Relaxed structures from a DFT study of an O vacancy near the interface of amorphous La2O3 on amorphous SiO2

They can include metastable forms and reference structures, such as a clean host or a free molecule. Learned potentials proposed many of the starting structures, and made any amorphous part.

A periodic cell (La36O124Si35), relaxed in r2SCAN:
195
Lattice="11 0 0 0 11 0 0 0 26.0342" pbc="T T T"
Si 8.595 0.094 0.005
La 5.405 4.56 0.254
Si 1.74 3.036 0.456
O 3.175 3.77 0.632
O 10.005 0.398 0.74
O 6.069 7.111 0.694
O 2.803 9.991 0.806
O 7.399 0.294 1.037
O 0.467 3.867 0.998
O 1.856 1.598 1.244
La 9.009 2.997 1.163
La 10.572 6.185 1.162
La 3.366 7.603 1.306
O 6.763 3.614 1.786
O 5.02 0.344 2.275
O 4.561 5.7 2.299
La 6.421 9.31 2.401
O 9.239 7.589 2.508
O 9.389 4.789 2.625
O 1.51 6.512 2.635
La 7.228 5.922 2.949
O 4.092 8.849 3.08
La 2.862 10.865 3.126
La 2.851 4.486 3.225
O 0.878 9.65 3.162
O 8.936 2.031 3.287
La 9.928 10.817 3.34
La 6.462 1.769 3.502
O 7.541 10.53 4.084
La 0.003 7.604 4.248
O 6.432 7.746 4.219
O 4.013 2.644 4.31
La 9.719 3.859 4.754
O 1.146 3.972 4.869
O 7.349 4.774 4.876
O 0.187 1.014 5.044
La 4.086 7.697 5.111
O 3.715 5.424 5.432
O 9.888 9.402 5.452
O 3.129 10.711 5.625
La 2.16 2.031 5.72
O 6.873 2.052 5.729
O 10.16 5.934 5.819
O 1.749 7.738 5.946
La 7.644 8.711 6.018
La 5.546 3.948 6.09
La 8.891 0.948 6.295
La 1.156 9.944 6.699
La 1.534 5.473 6.804
O 5.317 8.326 6.969
O 9.163 3.12 7.338
O 7.514 10.614 7.556
O 1.715 3.034 7.71
La 4.864 10.569 7.746
O 10.578 0.292 7.947
La 8.843 5.678 7.88
O 4.992 2.053 8.111
O 6.349 4.895 8.125
O 8.453 7.904 8.131
O 2.679 10.089 8.462
O 0.033 5.436 8.642
O 3.046 5.572 8.787
La 7.163 2.737 8.996
La 4.979 6.896 9.027
La 10.725 2.778 9.111
La 9.278 9.839 9.227
La 3.345 3.115 9.37
O 5.124 9.29 9.794
O 8.93 1.371 10.035
O 8.647 4.377 10.008
La 1.234 6.155 10.476
O 0.141 8.613 10.588
O 1.246 3.732 10.68
La 2.763 9.877 10.747
O 2.693 1.282 10.824
O 6.197 6.642 11.09
O 3.278 7.36 11.134
O 6.502 2.473 11.361
O 8.456 9.862 11.462
O 4.152 3.869 11.578
La 6.342 8.899 11.732
La 8.083 5.327 11.978
La 8.529 1.211 12.202
Si 5.44 3.203 12.337
La 2.041 2.605 12.518
O 4.798 10.537 12.452
O 10.637 6.233 12.582
La 10.276 8.768 12.692
La 4.286 6.117 12.759
O 0.045 1.491 13.006
O 1.567 9.763 13.005
O 6.097 4.459 13.107
O 8.85 3.404 13.242
O 1.942 5.083 13.156
O 4.737 2.094 13.349
O 8.202 7.538 13.383
Si 4.733 0.495 13.719
Si 0.558 5.636 13.778
O 5.695 7.678 13.921
O 9.485 10.745 13.993
Si 10.61 0.808 14.425
O 3.29 0.313 14.458
Si 2.062 10.229 14.452
Si 7.153 7.688 14.616
O 6.023 0.266 14.705
Si 9.47 3.515 14.721
O 10.757 4.534 14.68
O 0.944 6.9 14.8
O 0.854 0.056 15.197
O 9.973 2.067 15.289
O 2.588 8.898 15.26
O 3.49 6.281 15.364
O 7.387 9.108 15.395
Si 2.242 7.372 15.643
O 8.302 4.069 15.723
O 7.417 6.558 15.766
Si 6.644 10.415 15.947
O 5.652 4.699 16.12
Si 7.238 5.087 16.39
Si 4.189 5.259 16.489
O 3.146 4.019 16.7
O 7.666 0.319 16.816
O 5.425 10.006 16.937
O 2.055 7.339 17.252
O 0.953 2.591 17.542
O 4.335 6.177 17.817
Si 2.37 3.275 17.922
O 7.544 5.048 18.003
O 9.798 1.175 18.101
Si 8.186 1.026 18.162
Si 3.263 7.287 18.339
O 7.502 2.481 18.36
Si 5.176 9.71 18.499
O 3.376 2.194 18.574
Si 10.723 2.401 18.6
O 3.926 8.711 18.591
O 9.774 3.718 18.747
Si 8.155 3.859 18.93
O 1.9 4.4 18.984
O 6.503 9.043 19.183
O 4.783 0.07 19.283
O 7.829 0.221 19.515
O 2.702 6.767 19.734
Si 3.758 1.196 19.796
O 0.334 2.059 20.071
Si 2.364 5.271 20.234
Si 7.55 9.788 20.184
O 2.415 0.488 20.375
O 9 9.076 20.409
O 7.814 4.034 20.511
O 3.623 4.562 20.906
Si 1.01 0.962 21.045
O 4.478 2.063 20.966
O 0.369 8.136 21.181
O 10.995 10.715 21.222
O 1.194 5.571 21.306
Si 10.257 9.291 21.416
O 6.826 9.926 21.61
Si 4.336 3.445 21.811
Si 1.258 7.04 21.977
Si 7.369 3.87 22.063
O 5.762 4.072 22.196
O 2.823 7.471 22.253
O 1.328 1.632 22.486
O 7.621 2.365 22.655
O 9.662 9.253 22.934
O 4.491 9.493 22.865
O 8.161 4.942 22.985
Si 6.103 9.779 23.031
O 3.434 3.165 23.131
O 0.589 6.883 23.441
Si 3.539 8.319 23.442
Si 2.356 2.075 23.682
O 6.309 0.231 23.761
O 6.682 8.525 23.858
Si 7.119 1.658 24.031
O 2.184 8.892 24.216
O 3.035 0.795 24.367
Si 8.047 5.734 24.418
O 8.969 7.098 24.424
Si 9.376 8.64 24.396
O 6.496 6.176 24.567
O 4.319 7.42 24.55
Si 1.102 7.742 24.696
O 8.488 1.243 24.85
O 1.419 2.688 24.879
O 6.13 2.481 24.982
Si 5.887 7.768 25.19
O 10.84 8.665 25.201
O 8.541 9.626 25.345
O 8.569 4.895 25.686
La 1.195 10.909 25.762
O 1.581 6.845 25.885
O 5.455 9.267 25.908
La 4.817 0.42 26.013

A periodic cell (La72O247Si70, charge +2), relaxed in HSE06:
389
Lattice="11 11 0 -11 11 0 0 0 26.0342" pbc="T T T"
Si 1.577 3.931 0.024
La -6.126 10.471 0.024
O 1.227 16.389 0.046
O -5.456 8.168 0.137
O 5.545 8.406 0.066
La 4.797 10.724 0.124
Si 1.267 14.814 0.14
O 0.795 8.046 0.175
O 0.966 19.008 0.336
La 1.187 11.793 0.415
O -3.734 10.823 0.626
La -9.565 11.876 0.657
La -2.407 3.119 0.819
O 0.146 3.923 0.762
O 7.421 11.156 0.83
O -1.159 11.349 0.841
O 10.07 11.418 0.825
La -2.461 14.004 0.81
O -0.021 14.156 0.859
O 2.646 14.325 0.924
O 2.684 3.064 0.956
La -0.693 6.384 1.014
O 2.878 10.298 1.07
O -8.007 10.373 1.118
La -0.809 17.325 1.067
La 2.9 7.458 1.169
O 6.166 14.419 1.528
La 2.672 17.805 1.545
O 4.487 5.699 1.628
O -4.941 14.385 1.699
O -2.203 5.003 2.319
O -2.31 15.902 2.293
O 1.156 6.26 2.436
La 7.188 9.046 2.398
O 5.247 10.676 2.4
O -5.624 10.58 2.493
O -1.647 19.123 2.518
O -1.404 8.207 2.637
La -3.731 9.041 2.564
O 0.774 16.951 2.749
O 1.208 11.959 2.836
La -4.542 5.376 2.916
O -2.5 12.959 2.864
O 8.675 13.14 2.883
O -9.705 11.655 3.004
O 4.062 16.594 3.016
La -4.57 16.411 3.092
La 2.85 4.323 3.181
O 2.874 8.286 3.327
La -0.937 11.051 3.294
La -7.776 10.383 3.449
La 9.99 11.101 3.368
La -4.736 12.626 3.36
La 3.04 10.668 3.491
La 6.392 12.49 3.457
La 2.673 14.686 3.47
O 2.617 19.2 3.467
O -4.708 7.566 4.011
O 6.414 7.658 4.068
O 7.779 10.448 4.111
O 4.021 13.05 4.148
La 0.407 7.611 4.156
La -1.395 3.97 4.324
O -7.251 13.477 4.301
La -1.45 14.851 4.271
O -3.016 10.167 4.449
La -0.002 18.45 4.356
O 1.158 4.016 4.702
O -3.961 4.255 4.691
O 4.396 5.302 4.71
O -3.91 14.949 4.686
O 0.641 9.904 4.823
O -0.631 1.739 5.021
O 0.933 14.568 5.037
O -0.968 12.593 5.055
La 3.91 18.069 5.064
La 4.195 7.642 5.174
O -0.65 20.529 5.274
La 1.679 1.809 5.406
O -4.788 12.452 5.633
O -1.219 16.821 5.625
O -0.887 5.829 5.728
O 6.576 12.59 5.737
O 3.552 15.858 5.686
O -8.233 10.654 5.838
O 3.461 10.018 5.891
La 7.749 8.625 6.049
La 1.033 12.456 5.958
O 1.934 7.338 6.108
La -3.64 8.467 6.143
La -5.675 14.534 6.117
O 1.679 18.338 6.133
La 5.419 14.5 6.289
La -2.701 11.978 6.436
La 8.681 12.019 6.466
La 1.318 5.196 6.821
O -5.818 8.129 6.869
La 1.454 16.074 6.885
O 5.567 8.133 7.018
La 1.15 20.553 7.027
La 1.479 9.419 7.054
O 1.654 2.837 7.532
O -2.144 3.044 7.647
O -3.701 10.272 7.611
O 7.537 10.344 7.591
O -0.385 11.048 7.56
O -2.307 14.036 7.594
La -6.205 10.428 7.798
La 5.014 10.449 7.762
O 1.418 13.722 7.821
La -2.271 16.572 7.83
La -2.207 5.572 7.9
O -2.248 7.874 7.897
O -2.17 18.868 7.947
O 10.588 11.245 7.99
O -4.697 4.911 8.059
O -4.784 15.842 8.093
O -5.973 12.917 8.266
O 5.069 13.017 8.304
O -0.062 5.204 8.634
O -8.288 9.807 8.62
O 2.807 10.299 8.624
O -0.126 16.216 8.649
O 2.955 5.386 8.713
O 2.898 16.31 8.871
La -0.296 2.547 9.078
La -6.194 6.731 9.103
La 4.912 6.726 9.089
La -1.658 9.793 9.143
La 9.3 9.78 9.28
La -7.789 13.918 9.302
La -4.017 13.868 9.266
La -0.503 13.852 9.273
La 7.084 13.904 9.322
La 3.149 13.772 9.423
O -5.871 9.099 9.778
O 5.111 9.126 9.815
O -2.116 12.29 10.026
O 8.918 12.398 10.135
O -2.564 4.627 10.162
O -2.461 15.452 10.152
O 0.183 8.672 10.449
La 1.223 5.97 10.47
La 1.202 16.988 10.499
O 1.194 3.618 10.64
O 0.146 19.671 10.603
O -8.454 12.168 10.78
O 1.141 14.623 10.766
La -8.31 9.748 10.864
La 2.807 9.826 10.857
O 2.619 12.175 11.023
O -4.928 6.592 11.146
O 6.155 6.563 11.124
O 3.215 7.175 11.078
O 3.169 18.218 11.104
O -2.521 9.775 11.371
O -6.818 14.755 11.447
O 8.442 9.819 11.472
O 4.136 14.756 11.516
O -4.496 13.311 11.571
O 6.493 13.342 11.586
La 6.336 8.845 11.727
La -4.665 8.862 11.683
La -2.977 16.317 12.143
La -3 5.362 12.178
La -2.477 12.104 12.224
La 8.524 12.153 12.303
O -6.265 10.478 12.408
O 4.783 10.494 12.443
Si -5.637 14.113 12.376
Si 5.351 14.131 12.408
La 1.994 2.531 12.487
O -0.326 6.251 12.61
La -0.712 8.74 12.6
La 1.98 13.584 12.64
O -0.391 17.225 12.633
La -0.742 19.74 12.716
La 4.253 6.053 12.782
La 4.261 17.086 12.789
O 0.013 12.423 13.012
O 0.042 1.457 13.061
O 1.938 5.028 13.107
O 1.558 9.632 13.068
O -9.477 9.694 13.102
O 1.916 16.073 13.143
O -2.186 14.327 13.248
O -5.026 15.385 13.153
O 5.97 15.412 13.165
O -2.172 3.368 13.261
O -6.457 13.037 13.332
O -2.807 7.615 13.371
O 4.579 13.052 13.402
O -2.849 18.576 13.361
Si -6.309 11.433 13.681
Si 4.692 11.443 13.72
Si 0.585 5.599 13.79
Si 0.54 16.599 13.806
O -5.303 7.688 13.892
O 5.653 7.671 13.872
O -1.506 10.654 13.971
O 9.525 10.685 14.039
Si -0.411 11.738 14.43
Si -0.381 0.777 14.481
Si 2.035 10.136 14.512
Si -8.961 10.171 14.54
O -7.675 11.171 14.514
O 3.29 11.178 14.494
O -4.918 11.298 14.54
O -0.215 4.462 14.635
Si 7.097 7.708 14.595
Si -3.857 7.758 14.61
O 6.046 11.279 14.63
O -0.237 15.432 14.639
Si -1.525 3.488 14.725
Si -1.55 14.449 14.716
O 0.982 6.784 14.876
O 0.915 17.805 14.883
O 0.84 11.019 15.206
O -1.06 2.036 15.31
O -10.127 11.069 15.262
O -1.057 13 15.28
O 3.531 6.279 15.422
O -8.502 8.842 15.365
O 2.514 8.839 15.38
O 7.309 9.104 15.402
O -3.658 9.162 15.415
O 3.494 17.29 15.367
O -2.667 4.128 15.698
O -3.558 6.601 15.717
Si 2.238 7.299 15.747
O -2.696 15.078 15.7
O -3.617 17.535 15.675
Si 2.204 18.305 15.717
Si 6.633 10.464 15.916
Si -4.307 10.557 15.864
O 5.688 15.746 16.12
O -5.344 15.688 16.211
Si -3.729 5.144 16.372
Si -3.752 16.102 16.382
Si 4.248 16.34 16.52
Si 4.228 5.324 16.605
O -3.227 11.515 16.6
O 7.714 11.354 16.726
O 3.181 15.155 16.825
O 3.094 4.211 16.942
O 5.381 10.154 16.892
O -5.537 10.307 16.88
O 2.067 18.233 17.327
O 2.075 7.232 17.358
O 0.948 2.747 17.733
O 0.97 13.81 17.666
O 4.472 17.331 17.775
O 4.459 6.307 17.866
O -3.403 5.133 17.973
Si -2.76 12.217 17.979
O -3.366 16.202 17.966
O -1.185 1.247 18.134
Si 8.202 12.104 18.065
O -1.152 12.349 18.123
Si 2.404 14.44 18.056
Si 2.329 3.465 18.163
O 7.525 13.566 18.197
O -3.433 13.67 18.21
Si 3.349 18.371 18.326
Si 3.309 7.314 18.423
O -7.114 8.869 18.371
Si 5.122 9.794 18.438
Si -5.869 9.877 18.392
O 3.873 8.8 18.545
O 3.387 13.293 18.61
Si -0.29 2.451 18.744
O -7.627 13.365 18.696
Si -0.243 13.55 18.721
O -1.242 3.761 18.871
Si -2.86 3.905 18.884
O -1.198 14.857 18.878
Si -2.816 15.002 18.91
O 6.473 9.104 19.047
O -4.569 9.151 19.067
O -3.276 11.38 19.238
O 2.012 15.541 19.176
O 1.851 4.497 19.324
O 4.756 11.135 19.264
O -6.261 11.181 19.255
O 7.744 11.327 19.398
Si 3.714 12.234 19.784
Si -7.272 12.28 19.831
O 2.964 17.897 19.793
O 2.865 6.807 19.863
Si 7.516 9.873 20.023
Si -3.507 9.986 19.963
O 0.278 2.06 20.221
O 8.982 9.199 20.217
O -2.063 9.3 20.19
O 0.379 13.197 20.186
O -8.605 11.515 20.332
O 2.366 11.5 20.292
O -3.321 4.02 20.429
Si 2.532 16.462 20.375
Si 2.34 5.441 20.534
O -3.275 15.163 20.456
O -6.578 13.111 21.044
O 4.365 13.079 21.01
O 3.785 15.704 21.023
O 0.175 8.269 21.109
Si -9.961 11.939 21.113
Si 1.051 12.024 21.089
O -0.053 10.864 21.199
O 0.044 21.675 21.244
O 3.514 4.637 21.27
Si -0.873 9.483 21.286
O 6.736 10.017 21.426
O -4.253 10.316 21.351
Si -0.897 20.374 21.384
O 1.422 16.824 21.488
O 0.044 19.062 21.476
O 1.238 5.935 21.624
Si 4.363 14.46 21.842
Si -6.657 14.45 21.949
Si -3.581 3.767 21.994
Si -3.597 15.016 22.029
Si 1.14 7.481 22.136
O 2.647 19.167 22.074
O 2.67 8.067 22.163
Si 1.271 18.277 22.179
O 5.836 14.857 22.301
O -5.203 15.056 22.262
O -9.474 12.523 22.548
O 1.587 12.56 22.529
O 7.889 13.288 22.511
O -1.619 9.458 22.709
O 9.186 9.491 22.726
O -3.11 13.589 22.65
Si -4.866 10.254 22.804
O -2.927 16.253 22.847
O -2.886 4.906 22.884
O -6.426 9.819 22.894
Si 6.177 9.941 22.898
O 4.564 9.708 22.999
O 3.509 14.278 23.214
Si -7.349 8.538 23.271
Si 3.644 8.412 23.376
O -7.372 14.057 23.358
O 0.596 7.748 23.632
O -4.795 11.685 23.562
O -6.374 7.348 23.736
O 6.788 8.695 23.741
O -4.044 9.18 23.684
O 6.452 11.323 23.699
Si -8.583 13.033 23.818
Si 2.416 13.183 23.781
O 1.089 18.066 23.772
O -2.323 7.203 23.903
O 4.659 7.224 23.854
Si -2.476 8.787 23.871
Si 7.451 12.611 23.923
Si -3.683 12.827 23.975
O -1.749 18.261 24.247
Si -1.468 19.861 24.164
Si -2.934 5.749 24.262
Si -2.668 16.89 24.315
O 0.091 20.329 24.338
O -8.255 8.921 24.587
O 1.388 2.909 24.747
Si 5.972 7.68 24.727
O 2.784 8.728 24.708
O 0.685 10.304 24.73
O -2.438 12.03 24.698
O 8.773 12.063 24.72
O 1.346 13.983 24.714
O -4.468 5.95 24.799
Si 1.095 8.791 24.821
O -7.959 11.922 24.783
O 3.274 12.285 24.821
Si 1.237 19.295 24.845
O 6.736 13.63 24.916
O -4.328 13.826 25.035
O -4.141 17.343 24.954
Si -5.728 6.922 25.183
O -2.027 9.377 25.302
O 8.776 9.491 25.441
O -2.004 15.951 25.395
O -2.109 5.11 25.456
O 2.351 5.294 25.755
La 4.789 14.643 25.775
Si -2.326 10.873 25.886
O 4.289 16.886 25.936
Si 8.765 11.02 26.004
La -6.229 15.134 26.011

A periodic cell (La72O247Si70, charge +1, net moment 1 μB), relaxed in HSE06:
389
Lattice="11 11 0 -11 11 0 0 0 26.0342" pbc="T T T"
Si 1.485 3.832 0.051
O 4.975 6.361 0.134
La -6.145 10.565 0.052
La 5.016 10.952 0.102
Si 1.25 14.782 0.061
O -5.345 8.189 0.23
O 0.973 19.171 0.165
O 0.945 8.148 0.263
La -9.678 11.746 0.419
La 1.271 11.704 0.433
O 7.435 10.534 0.602
O -3.675 10.882 0.559
La -2.195 2.927 0.793
O 0.197 3.168 0.78
O 2.859 3.347 0.845
O 9.984 11.215 0.801
La -2.299 14.066 0.84
O 2.699 14.412 0.782
La -0.65 6.395 0.908
O -1.097 11.306 0.881
O 0.096 14.072 0.946
La -0.61 17.516 0.879
O 3.144 10.46 1.013
O -8.047 10.232 1.124
La 2.804 7.115 1.421
La 2.904 18.519 1.438
O -4.792 14.49 1.538
O 5.985 14.591 1.525
O -2.048 4.783 2.244
O -2.086 16.044 2.287
O -1.787 7.881 2.436
La -3.811 9.122 2.419
O -5.693 10.763 2.397
O 5.479 10.91 2.436
O 1.089 17.371 2.518
O 0.95 6.24 2.606
O -1.463 19.461 2.649
La -4.346 5.596 2.721
La 7.315 9.234 2.783
O 8.495 12.963 2.801
O 4.128 5.72 2.898
O 1.262 11.601 2.894
O -9.74 11.919 2.86
O -2.371 13.141 2.939
La -4.454 16.491 2.888
O 4.266 17.024 2.869
La 2.801 15.273 3.188
O 3.026 8.394 3.312
La 10.137 11.013 3.319
La 2.72 3.89 3.395
La 3.283 10.642 3.382
La -0.952 11.157 3.36
La 6.191 12.973 3.371
O -8.115 8.496 3.512
La -7.852 10.783 3.533
La -4.631 12.623 3.46
O -4.553 7.644 4.053
O 6.353 7.611 4.09
O -6.933 13.24 4.091
O 3.731 13.326 4.069
O -3.192 10.436 4.194
La -1.486 3.818 4.33
La -0.161 7.401 4.288
La -1.351 14.992 4.301
La 0.202 18.608 4.267
O -4.124 4.258 4.45
O -4.029 15.253 4.617
O 8.036 10.143 4.704
O 1.067 14.994 4.695
O 0.922 3.695 4.914
O 0.424 20.851 4.898
La 3.953 7.176 4.989
La -6.854 7.282 4.988
O -0.591 12.739 5.045
O -0.949 1.611 5.055
O -0.456 9.529 5.093
La 1.684 12.827 5.443
O 3.54 4.944 5.595
O -1.227 5.782 5.647
O 6.408 12.719 5.603
O 3.669 16.054 5.578
O -4.477 12.641 5.74
O -1.012 16.912 5.684
La 1.157 1.531 5.886
O 2.824 10.707 5.857
O 1.657 7.391 5.975
La -3.447 8.65 6.012
O -8 10.84 6.136
O 1.838 18.401 6.086
La -5.626 14.562 6.237
La 7.382 8.447 6.297
La 5.419 14.71 6.281
La -2.369 12.041 6.408
La 8.352 11.941 6.459
La 1.442 5.162 6.8
O -5.603 8.302 6.81
La 1.525 16.207 6.785
O 5.162 8.165 6.943
La 1.138 9.553 6.933
La 1.431 20.451 7.09
O -2.299 3.09 7.582
O -3.542 10.413 7.558
O 1.678 13.788 7.566
O -2.135 14.073 7.606
O 1.481 2.832 7.742
O 7.26 10.291 7.687
O 10.684 11.182 7.73
La 4.744 10.424 7.831
La -6.027 10.505 7.808
La -2.247 5.645 7.864
O -2.199 7.937 7.858
O -0.48 11.201 7.932
La -2.113 16.602 7.897
O -4.715 15.951 8.044
O -2.171 18.922 8.036
O -4.701 4.982 8.091
O -5.949 13.048 8.32
O 5.087 13.021 8.252
O -0.097 5.263 8.611
O 2.661 9.791 8.621
O 0.004 16.194 8.62
O -7.967 9.449 8.707
O 2.905 5.394 8.819
O 2.966 16.36 8.857
La -0.29 13.542 9.017
La 4.803 6.749 9.095
La -6.152 6.945 9.112
La -0.439 2.843 9.181
La -1.832 9.807 9.228
La 9.372 9.901 9.237
La -3.911 13.935 9.263
La 3.244 13.907 9.335
La 7.048 13.924 9.296
La -7.824 13.942 9.363
O -5.389 9.115 9.728
O 5.053 9.158 9.837
O -2.09 12.393 10.08
O 8.915 12.362 10.065
O -2.542 15.634 10.136
O -2.43 4.511 10.172
La 1.137 6.086 10.477
La 1.275 16.87 10.462
O 0.133 8.545 10.619
O 1.206 14.55 10.64
O 0.209 19.959 10.574
O 1.127 3.695 10.739
O 2.643 12.142 10.823
O -8.485 12.185 10.8
La 2.715 9.729 10.868
La -8.437 9.786 10.91
O 6.067 6.605 11.148
O 3.151 7.22 11.137
O 3.241 18.283 11.113
O -4.886 6.582 11.176
O -2.527 9.834 11.499
O 8.465 9.851 11.451
O -4.486 13.379 11.549
O 4.187 14.743 11.509
O -6.855 14.771 11.497
O 6.545 13.352 11.598
La 6.334 8.882 11.7
La -4.641 8.872 11.79
La -3.013 16.371 12.139
La -2.975 5.329 12.17
La -2.45 12.177 12.256
La 8.572 12.171 12.269
O -6.339 10.454 12.405
Si -5.637 14.138 12.382
Si 5.394 14.126 12.42
La 1.988 2.59 12.534
O 4.822 10.49 12.531
La 2.043 13.505 12.51
O -0.34 17.287 12.578
O -0.299 6.242 12.688
La -0.733 8.742 12.714
La -0.753 19.785 12.693
La 4.243 6.086 12.808
La 4.289 17.076 12.773
O 0.059 12.478 13.049
O 0.059 1.471 13.097
O 1.527 9.708 13.116
O 1.916 16.035 13.066
O -9.508 9.683 13.151
O -2.149 14.393 13.217
O -5.037 15.407 13.171
O 6.003 15.405 13.184
O -2.16 3.371 13.325
O 1.968 5.019 13.255
O -6.42 13.027 13.332
O -2.803 7.516 13.404
O 4.611 13.053 13.401
O -2.829 18.608 13.361
Si -6.334 11.421 13.669
Si 0.574 16.63 13.749
Si 4.711 11.456 13.789
Si 0.601 5.61 13.881
O 5.675 7.705 13.878
O -5.297 7.601 13.97
O -1.491 10.732 14.019
O 9.521 10.71 14.035
Si -0.38 0.785 14.51
O -7.707 11.214 14.513
O -4.941 11.218 14.515
O 3.276 11.247 14.519
Si -0.392 11.811 14.467
Si 7.117 7.759 14.594
Si -8.966 10.18 14.571
Si 2.02 10.209 14.554
O -0.235 15.525 14.629
O -0.227 4.491 14.731
Si -3.84 7.671 14.652
Si -1.53 14.529 14.689
Si -1.52 3.494 14.794
O 6.004 11.33 14.78
O 0.99 17.833 14.818
O 0.986 6.823 14.954
O -10.143 11.055 15.303
O 0.839 11.092 15.269
O -1.051 13.088 15.286
O -1.032 2.041 15.358
O 3.563 6.392 15.44
O -8.441 8.862 15.374
O 2.505 8.914 15.413
O -3.6 9.113 15.368
O 7.349 9.162 15.38
O 3.518 17.276 15.383
O -2.702 15.153 15.637
O -3.599 17.614 15.708
Si 2.247 18.32 15.702
O -2.665 4.097 15.792
O -3.521 6.574 15.811
Si 2.253 7.375 15.789
Si -4.297 10.478 15.823
Si 6.718 10.503 15.987
O 5.696 15.746 16.206
O -5.334 15.76 16.189
Si -3.74 16.157 16.359
Si -3.718 5.12 16.467
O -3.213 11.436 16.543
Si 4.253 5.417 16.6
Si 4.268 16.384 16.58
O 7.868 11.399 16.696
O -5.51 10.164 16.843
O 3.098 4.32 16.909
O 3.188 15.241 16.965
O 5.604 10.148 17.098
O 2.077 18.27 17.311
O 2.133 7.329 17.405
O 0.96 2.882 17.739
O 1.069 13.745 17.698
O 4.5 17.434 17.788
O 4.508 6.371 17.878
Si -2.703 12.148 17.893
O -3.334 16.17 17.941
O -1.092 12.271 18.023
Si 2.376 3.549 18.137
O -3.419 5.114 18.08
Si 8.312 12.127 18.063
O -3.371 13.609 18.056
O -1.085 1.325 18.206
O 7.578 13.558 18.227
Si 2.443 14.449 18.162
Si 3.328 18.415 18.346
Si -5.842 9.865 18.386
Si 3.376 7.385 18.462
O -7.136 8.916 18.47
O 3.969 8.854 18.632
Si 5.252 9.816 18.631
O -7.545 13.445 18.594
O 3.485 13.332 18.675
Si -0.202 13.462 18.67
Si -0.225 2.559 18.809
O -1.14 14.787 18.758
Si -2.757 14.918 18.793
O -1.253 3.805 19.019
Si -2.877 3.882 18.989
O -4.565 9.15 19.112
O -6.142 11.265 19.128
O -3.191 11.341 19.185
O 1.946 4.544 19.34
O 1.963 15.461 19.342
O 6.517 9.103 19.384
O 4.861 11.183 19.399
O 7.835 11.301 19.351
Si -7.142 12.365 19.718
Si 3.769 12.26 19.849
O 2.882 17.874 19.769
O 2.916 6.854 19.886
Si -3.466 9.985 19.964
O -2.053 9.242 20.203
O 9.203 9.225 20.152
Si 7.714 9.917 20.157
O -8.461 11.601 20.226
O 0.322 13.078 20.164
O 0.455 2.227 20.252
O 2.409 11.497 20.262
O -3.202 14.965 20.34
O -3.42 3.9 20.526
Si 2.516 16.474 20.464
Si 2.452 5.469 20.551
O -6.443 13.178 20.937
O 3.845 15.77 21.04
O 0.492 19.204 21.016
O 0.088 8.073 21.137
O -10.79 10.824 21.061
Si 1.064 11.94 21.056
Si -9.769 12.053 21.061
O 4.347 13.116 21.103
O 3.698 4.705 21.207
O 0.041 10.705 21.152
Si -0.549 20.423 21.179
Si -0.849 9.375 21.285
O -4.147 10.379 21.367
O 1.36 5.869 21.689
O 1.509 16.895 21.665
Si -6.495 14.497 21.868
Si 4.302 14.509 21.908
Si -3.446 14.779 21.912
Si -3.678 3.691 22.103
O -8.052 8.06 22.103
O 2.58 8.144 22.069
Si 1.428 18.465 22.112
Si 1.128 7.412 22.175
O -5.02 15.013 22.208
O -9.212 12.547 22.503
O 1.571 12.496 22.493
O -3.05 13.31 22.488
O 5.756 14.856 22.493
O 7.712 13.196 22.646
O 4.793 9.322 22.687
O -1.523 9.38 22.741
O -2.605 15.863 22.745
O -1.127 20.413 22.673
Si -4.732 10.2 22.825
O -2.938 4.843 22.942
O 7.469 8.675 22.949
O -6.286 9.792 22.887
Si 3.668 8.258 23.22
O 3.337 14.362 23.201
Si -7.097 8.456 23.315
O -7.192 14.135 23.293
Si 6.183 9.443 23.481
O 4.509 6.899 23.571
O -3.92 9.077 23.644
O 0.913 18.776 23.603
O -6.033 7.325 23.728
O 0.676 7.687 23.704
O 6.434 11.011 23.73
O -4.668 11.581 23.664
Si -2.047 19.582 23.652
Si -8.386 13.103 23.791
Si 2.37 13.138 23.754
O -1.733 18.027 23.84
Si -2.366 8.709 23.912
Si -3.508 12.706 23.929
O -2.214 7.117 24.018
Si 7.346 12.368 23.997
Si -2.607 16.686 24.128
Si -2.848 5.659 24.336
O -4.148 17.15 24.437
O 1.547 2.985 24.646
O 2.944 8.659 24.615
O -7.938 8.782 24.673
O -10.091 10.332 24.662
O 0.851 10.272 24.707
O 8.723 11.85 24.69
O -2.244 11.964 24.65
O 3.33 12.293 24.735
O 1.248 13.825 24.711
Si 5.551 6.999 24.826
Si 1.27 8.759 24.849
O -7.65 12.139 24.847
Si 1.365 19.833 24.794
O 5.855 8.656 24.936
O -4.106 13.793 24.932
O -4.325 5.899 25.033
O 9.05 9.222 25.128
O 6.525 13.193 25.092
Si -5.589 6.943 25.257
O -1.951 9.338 25.334
O -1.965 4.911 25.413
O -2.017 16.009 25.429
La 4.76 14.759 25.674
La -6.035 14.84 25.835
Si 8.832 10.67 25.864
Si -2.234 10.856 25.884
O 1.073 16.326 25.853
O 4.286 17.004 25.909
O 1.483 5.413 25.969
